Crystal  Space group  System  Theory  Remark  Result
Rb2NaCrI6  P-3m1  -  HSE06 hybrid DFT  -  calculated density 3.761 g cm⁻³; mean NN distance 3.010 angstrom; lattice parameter a 8.172 angstrom; c lattice constant 7.691 angstrom; Na-site bond length averaged over the 6 nearest neighbours 3.172 angstrom
Cu2CdGeTe4  I-4  -  HSEsol  -  calculated energy band gap 0.4 eV
BaBi₄Cu₂  Cmmm, #65  -  rev-vdW-DF2  doubtful  density of states within about 0.2 eV of the Fermi energy 0.478 states/eV per atom
Al₆TaW₂  C222, #21  -  DFT-LDA  -  density of states within about 0.2 eV of the Fermi energy 0.723 states/eV per atom
Hf2O3  C2/m  -1.5% uniaxial strain along [010]  PET-OMAD-S (machine-learned potential)  -  cell volume per atom 12 Å³ per atom
AgSc₂Zn  Cmcm, #63  -  HSE06 hybrid DFT  -  calculated energy band gap 0.0 eV
Ce₂Cl₅O₂  Cmmm, #65  -2.25% (010) biaxial strain  SevenNet-l3i5 (machine-learned potential)  -  E_strained − E_unstrained 9.667 meV per atom; average in-plane stress (tensile positive) -2.289 GPa
L12 Co₃Ta  Pm-3m, #221  -  DFT (PBEsol)  -  density of states within about 0.2 eV of the Fermi energy 0.991 states/eV per atom; Fermi-surface average of vF 2.523 10⁵ m/s
CuO₈P₂Sr₂  C2/m, #12  -  DFT (PBEsol)  doubtful: two programs disagree under PBEsol  magnetic moment per atom 0.1 Bohr magnetons per atom
AlGeTe₃  P-31m, #162  -  PBEsol+D3  -  electron band mass 0.10 mₑ
CoPt₃Si₄Y₂  P-4m2, #115  -  DFT (PBEsol)  without LO-TO splitting  highest-frequency Γ mode without LO–TO splitting 406 cm^-1
AuPd₂V  Cmcm, #63  -  SevenNet-0 (machine-learned potential)  not the ground state  lowest ω_opt(Γ) (< 0 if imaginary) 48.21 cm^-1